At the DFT-PBEsol level, Al$_3$CoPt$_2$ (P4/mmm) shows a lowest optical-branch frequency at the BZ center (negative for an imaginary mode) of 52.41 cm^-1.

According to DFT-PBEsol, Zr$_2$MgSi (P4/mmm) has a lowest optical-branch frequency at the BZ center (negative for an imaginary mode) of 176.5 cm^-1.

According to DFT-r2SCAN, ilmenite TiNiO3 (R-3) (remark: not the ground state) has a lowest optical-branch frequency at the BZ center (negative for an imaginary mode) of 194.9 cm^-1.

At the DFT-PBEsol level, Zr$_2$Si$_2$TeSe (P4mm) (+1% biaxial strain in the (110) plane) shows a lowest optical-branch frequency at the BZ center (negative for an imaginary mode) of 89.53 cm^-1.

According to PET-OMAD-S (machine-learned potential), Rb2Cd2SSe2 (C2/m) has a lowest optical-branch frequency at the BZ center (negative for an imaginary mode) of 25.24 cm^-1.

According to PET-OMAD-S+D3(BJ) (machine-learned potential), HgPSeS2 (C2/m) has a lowest optical-branch frequency at the BZ center (negative for an imaginary mode) of -33.57 cm^-1.

According to DFT-PBEsol, Sc4TiO8 (C2/m) (-1.5% biaxial strain in the (010) plane) has a lowest optical-branch frequency at the BZ center (negative for an imaginary mode) of -202.3 cm^-1, a mean high-frequency relative permittivity of 4.909 and a zero-frequency electronic refractive index (directional average) of 2.216.

At the DFT-PBEsol level, Cu$_2$NiSc$_3$ (Cmmm) (at 6 GPa) shows a lowest optical-branch frequency at the BZ center (negative for an imaginary mode) of 46.56 cm^-1.

At the rev-vdW-DF2 level, PtSnS$_2$Se$_2$ (P$\bar{3}$m1) (+1% biaxial strain in the (0001) plane) (remark: doubtful: it relaxed to a cell whose proportions differ from the given one's by over 8%) shows a lowest optical-branch frequency at the BZ center (negative for an imaginary mode) of 33.36 cm^-1.

According to DFT-PBEsol, Al6PAs5 (P-4m2) (at 1 GPa) has a lowest optical-branch frequency at the BZ center (negative for an imaginary mode) of 63.99 cm^-1, an orientation-averaged phonon thermal conductivity at 300 K of 42.72 W/(m·K), an in-plane (⊥ c) lattice thermal conductivity at 300 K of 47.60 W/(m·K), a c-axis component of the lattice thermal conductivity tensor at 300 K of 32.96 W/(m·K) and an isotopically pure lattice thermal conductivity κ$_{pure}$ at 300 K, averaged over x, y and z of 42.72 W/(m·K).

According to vdW-DF2, SnSe$_2$ (I$\bar{4}$2d) (-3% uniaxial strain along [110]) (remark: doubtful: it relaxed to a cell whose proportions differ from the given one's by over 8%) has a lowest optical-branch frequency at the BZ center (negative for an imaginary mode) of 17.77 cm^-1.

At the DFT-r2SCAN level, CoRhYP$_2$ (I$\bar{4}$m2) (on the lattice of CaRhCoP2) shows a lowest optical-branch frequency at the BZ center (negative for an imaginary mode) of 119.3 cm^-1.

At the DFT-r2SCAN level, ZnMgSeS (P1) (on the lattice of MgCdSeS) shows a lowest optical-branch frequency at the BZ center (negative for an imaginary mode) of 61.06 cm^-1.

At the Stillinger-Weber (force field) level, Hg$_4$Se$_3$S (Amm2) (-3% uniaxial strain along [010]) shows a lowest optical-branch frequency at the BZ center (negative for an imaginary mode) of 16.07 cm^-1.

According to DFT-r2SCAN, AuRb$_4$HCl$_2$ (P2/m) has a lowest optical-branch frequency at the BZ center (negative for an imaginary mode) of 30.45 cm^-1.

According to DFT-PBEsol, V2AlC MAX phase (P63/mmc) (-3% uniaxial strain along [11-20], other dimensions held) has a lowest optical-branch frequency at the BZ center (negative for an imaginary mode) of 113.4 cm^-1.

At the DFT-r2SCAN level, ZnSr$_2$NAs (P2$_1$/m) shows a lowest optical-branch frequency at the BZ center (negative for an imaginary mode) of 67.70 cm^-1, an orientation-averaged phonon thermal conductivity at 300 K of 3.783 W/(m·K) and an isotopically pure lattice thermal conductivity κ$_{pure}$ at 300 K, averaged over x, y and z of 3.818 W/(m·K).

At the DFT-HSE06 level, HfAg (P21/m) shows a lowest optical-branch frequency at the BZ center (negative for an imaginary mode) of 69.82 cm^-1.

According to DFT-PBEsol, Ga$_2$CuAgSe$_4$ (I$\bar{4}$) (at 6 GPa) has a lowest optical-branch frequency at the BZ center (negative for an imaginary mode) of 22.38 cm^-1.

At the DFT-r2SCAN level, Na2Ga2OSe3 (C2) (-1% uniaxial strain along [010]) shows a lowest optical-branch frequency at the BZ center (negative for an imaginary mode) of 64.42 cm^-1, a mean high-frequency relative permittivity of 4.706 and a zero-frequency electronic refractive index (directional average) of 2.169.

At the Stillinger-Weber (force field) level, HgZnSe2 (I-42d) shows a lowest optical-branch frequency at the BZ center (negative for an imaginary mode) of 73.23 cm^-1.

According to DFT-PBEsol, HfHgLaP$_3$ (P2$_1$/m) has a lowest optical-branch frequency at the BZ center (negative for an imaginary mode) of 46.14 cm^-1.

At the MACE-MPA-0 (machine-learned potential) level, InBaLiSb$_2$ (I$\bar{4}$m2) shows a lowest optical-branch frequency at the BZ center (negative for an imaginary mode) of 43.32 cm^-1.

According to DFT-HSE06, Hg$_2$Cd$_3$MgS$_6$ (P3m1) has a lowest optical-branch frequency at the BZ center (negative for an imaginary mode) of 23.59 cm^-1.

According to DFT-HSE06, PdNi2Sn (P4/mmm) has a lowest optical-branch frequency at the BZ center (negative for an imaginary mode) of 111.7 cm^-1.

According to DFT-PBEsol, Mg$_2$CaLa$_3$ (P4/mmm) has a lowest optical-branch frequency at the BZ center (negative for an imaginary mode) of 58.78 cm^-1, a phonon-limited in-plane resistivity ρ$_{ab}$ at 300 K of 41.80 uOhm cm, a ρ$_{ph}$(300 K) along c of 166.5 uOhm cm, a λ of 0.229 and a conduction-electron mean free path at 300 K of 5.947 nm.

According to DFT (LDA), SnRh$_3$ (Pm$\bar{3}$m) has a lowest optical-branch frequency at the BZ center (negative for an imaginary mode) of 127.3 cm^-1.

At the DFT-HSE06 level, ZnSeF (C2) (+2.4% biaxial strain in the (001) plane) shows a lowest optical-branch frequency at the BZ center (negative for an imaginary mode) of 62.71 cm^-1.

At the DFT-r2SCAN level, SnGeSi$_4$ (P3m1) shows a lowest optical-branch frequency at the BZ center (negative for an imaginary mode) of 42.41 cm^-1.

According to GFN1-xTB (tight binding), TiZr2S2Se4 (C2/m) (+1.5% biaxial strain in the (010) plane) (remark: doubtful: it relaxed to a cell whose proportions differ from the given one's by over 8%) has a lowest optical-branch frequency at the BZ center (negative for an imaginary mode) of 45.96 cm^-1.

At the PET-OMat-S (machine-learned potential) level, AgCu$_3$Nb$_6$ (Amm2) (-0.75% biaxial strain in the (010) plane) shows a lowest optical-branch frequency at the BZ center (negative for an imaginary mode) of 45.24 cm^-1.

At the DFT-PBEsol level, MoCs$_2$F$_5$ (P4/mmm) (+1.5% biaxial strain in the (001) plane, other dimensions held) (remark: not the ground state) shows a lowest optical-branch frequency at the BZ center (negative for an imaginary mode) of 36.08 cm^-1.